DFT results

InCdSb (No. 160) / SOGGA / mean density of states in a window of roughly ±0.2 eV centred on E_F: 0.431 states/eV per atom
B27 titanium monosilicide, +2.25% [001]/[010] shear strain / DFT-HSE06 / mean density of states in a window of roughly ±0.2 eV centred on E_F: 0.197 states/eV per atom / strain-induced change in total energy: 2.412 meV/atom / σ_shear: 2.346 GPa
Ni3AgSn2Sb (No. 8), +1.5% equibiaxial strain in (100) / DFT-r2SCAN / mean density of states in a window of roughly ±0.2 eV centred on E_F: 0.423 states/eV per atom / strain-induced change in total energy: 3.620 meV/atom / average in-plane stress (σ_xx + σ_yy)/2 (tensile > 0): 2.226 GPa
TaAg3 (Pm-3m) / DFT-PBEsol / mean density of states in a window of roughly ±0.2 eV centred on E_F: 1.790 states/eV per atom / Fermi velocity averaged over the Fermi surface: 2.194 10⁵ m/s
Y2Pd4In3 (No. 164) / AM05 / mean density of states in a window of roughly ±0.2 eV centred on E_F: 0.459 states/eV per atom
BaPtCdGa2 (No. 119) / BLYP / mean density of states in a window of roughly ±0.2 eV centred on E_F: 0.533 states/eV per atom
FePdS2 (No. 187), at 4 GPa / DFT-r2SCAN / mean density of states in a window of roughly ±0.2 eV centred on E_F: 0.530 states/eV per atom / Fermi velocity averaged over the Fermi surface: 3.963 10⁵ m/s / near-E_F spin polarization: 31.52 % / largest local magnetic moment (spin contribution): 2.478 μB
TiCo3Pt5 (Imm2), on the lattice of TiCo3Ni5 / DFT-PBEsol / mean density of states in a window of roughly ±0.2 eV centred on E_F: 0.863 states/eV per atom